* In7As6Sb (space group R3m): GGA-PBEsol lattice parameter along the a axis 4.349 angstrom, c lattice constant 74.59 angstrom
* LiAg3Cl4(100) (space group C2/m), d_slab = 6.4 Å: MS2 CBM depth below vacuum 3.66 eV
* RbMnSb (space group P4/nmm), magnesium on the manganese site (Mg_Mn), at a (001) biaxial strain of -1.5% (ordered structure's axes), site fraction 1/8: BLYP (remark: doubtful: it includes the strain energy of another functional's geometry) substitution energy -0.76 eV
* rock-salt ScN(001), d_slab = 8.9 Å: GGA-PBEsol work function φ 3.56 eV
* TaMoO4 (space group Pm), nanosheet, 2L: DFT-LDA average DOS within approximately ±0.2 eV of the Fermi level 0.301 states/eV per atom
* Rb3Bi (space group P63/mmc), (0001) surface, 17.4 Å film: r²SCAN (remark: doubtful: it includes the strain energy of another functional's geometry) surface energy γ 0.18 J m⁻²
* Mo2S2SeTe (space group P3m1), neutral sulfur antisite on the selenium site (S_Se), in-plane strain: -3% biaxial, plane: (0001), cell size: 24 atoms, μi = μi(pure element): SevenNet-0+D3(BJ) (machine-learned potential) E_f -0.55 eV
* In4NAs3 (space group R3m), (11-20) surface, 4.1 Å film: DFT-LDA average distance from each atom to its closest neighbor 2.370 angstrom, slab thickness d between the centres of the outermost atoms 2.938 angstrom, shortest interatomic distance 2.054 angstrom